Simulation summary

Formula  Case  Functional  Remark  Result
silicon (111) surface with one CH$_{3}$ bonded to every outermost atom  O atom (in CO2; bonded to C) of reacted CO2 (turned into C2H3O2 (with CH3 from the slab, on Si)), coverage 0.87 per nm²  r2SCAN ΔSCF on r2SCAN+rVV10 geometries  other products may be lower; less sure, as electrons probably drifted into a level that the hole pulls down  O 1s XPS peak position on a binding-energy scale zeroed at the adsorbate-free surface's vacuum level and calibrated with one measured line 535.76 eV
hydroxylated monoclinic HfO$_{2}$ ($\bar{1}$11) facet with 2.3 terminal OH and 2.3 μ-OH groups per nm²  O atom (bonded to H and C; donating an H bond to O) of intact adsorbed HCOOH, coverage 0.76 per nm²  PBEsol ΔSCF on r2SCAN+rVV10 geometries  its lab check passed, but had no case like this; at best metastable, as a reacted form is lower  O 1s XPS peak position on a binding-energy scale zeroed at the adsorbate-free surface's vacuum level and calibrated with one measured line 538.91 eV; O 1s binding energy shift relative to the substrate peak 3.56 eV
dried a-SiO$_{2}$ slab with a free OH coverage of 1.4 nm⁻² and strained Si exposed at the surface  O atom (bonded to H and C, and to Si of the surface) of intact adsorbed BuOH, coverage 0.69 per nm²  PBEsol ΔSCF on r2SCAN+rVV10 geometries  its lab check passed, but had no case like this; one small patch, and a learned potential made the glass; the surface is metastable, as it has a lower form  O 1s XPS peak position on a binding-energy scale zeroed at the adsorbate-free surface's vacuum level and calibrated with one measured line 541.00 eV; O 1s binding energy shift relative to the substrate peak 2.82 eV
bare, unpassivated (0001) surface of the α polymorph of Al$_{2}$O$_{3}$  O atom (bonded to Mo, and to Al of the surface) of intact adsorbed MoOCl4, coverage 0.73 per nm²  PBEsol ΔSCF on r2SCAN+rVV10 geometries  its lab check passed, but had no case like this; partly dissociated, with a bond stretched by over 18%; a bond of the surface opens; less sure, as electrons probably drifted into a level that the hole pulls down  O 1s XPS peak position on a binding-energy scale zeroed at the adsorbate-free surface's vacuum level and calibrated with one measured line 537.31 eV; O 1s binding energy shift relative to the substrate peak 1.85 eV
clean amorphous InGaZnO$_{4}$ surface  surface O atom (bonded to 2 Ga, and to Zn of the adsorbate; 0.4 Å below the adsorbate-free surface's top heavy atom) beside intact adsorbed ZnEt2, coverage 0.86 per nm²  PBEsol ΔSCF on r2SCAN+rVV10 geometries  its lab check passed, but had no case like this; one small patch, and a learned potential made the glass; at best metastable, as a reacted form is lower  O 1s XPS peak position on a binding-energy scale zeroed at the adsorbate-free surface's vacuum level and calibrated with one measured line 536.56 eV; O 1s binding energy shift relative to the substrate peak 0.48 eV
monoclinic ZrO$_{2}$($\bar{1}$11) hydroxylated to 4.5 bridged OH groups/nm²  surface O atom (bonded to 3 Zr, and to Zr of the adsorbate; 0.9 Å below the adsorbate-free surface's top heavy atom) beside the adsorbed product of the step O-Zr(C5H5)(NMe2)2* + O3 → O-Zr(NMe2)2(C5H5O3)* (earlier: ZrCp(NMe2)3 binds at O-H and loses NMe2 as HNMe2), coverage 0.75 per nm²  r2SCAN ΔSCF on r2SCAN+rVV10 geometries  its lab check passed, but had no case like this; the product may have lower forms  O 1s XPS peak position on a binding-energy scale zeroed at the adsorbate-free surface's vacuum level and calibrated with one measured line 534.65 eV; O 1s binding energy shift relative to the substrate peak -0.01 eV; O 1s BE shift from the substrate line (initial-state part only) 0.07 eV; final-state (screening) contribution to the O 1s binding energy shift from the substrate line -0.08 eV
Mo(110)/a-Al$_{2}$O$_{3}$/Mo(110)  O atom (bonded to 4 Al at 1.90 to 2.06 Å; 3.7 Å into the amorphous Al2O3 from the electrode's outer plane) in a stack  LAK ΔSCF on r2SCAN geometries  atoms' shifts narrowly missed their lab check; one small model of the interface; the stack has a lower, rebuilt form; the oxide's binding energies are probably too high  XPS binding energy of O 1s with respect to the Fermi level, calibrated to a single experimental line 531.71 eV
0.5 ML O(3-fold hollow)/Mo(110)-(2×1)  surface O atom (bonded to 3 Mo, and to In of the adsorbate; level with the adsorbate-free surface's top heavy atom) beside intact adsorbed InMe3, coverage 0.89 per nm²  r2SCAN ΔSCF on r2SCAN+rVV10 geometries  its lab check passed, but had no case like this; at best metastable, as a reacted form is lower  Fermi-referenced O 1s XPS binding energy calibrated to a single measured peak 530.37 eV